DFT results

| Formula | Space group | Case | Theory | Remark | Result |
|---|---|---|---|---|---|
| orthorhombic inverse perovskite OSiSr₃ (001) surface | - | 7.0 Å film | DFT-r2SCAN | - | surface energy 0.60 J/m² |
| Ga₂In₆Sr | P4/mmm, tetragonal | neutral interstitial C, 36-atom cell | SG4 | - | density of states within about 0.4 eV of the Fermi level 0.419 states/eV per atom |
| Ag₂LaLiP₂ (101̄0) surface | P3̄m1, trigonal | 7.4 Å film | DFT-r2SCAN | doubtful: it includes the strain energy of another functional's geometry | surface energy 1.21 J/m² |
| Ru₃V | Pm3̄m, cubic | - | DFT-PBEsol | - | formation energy -0.07 eV per atom |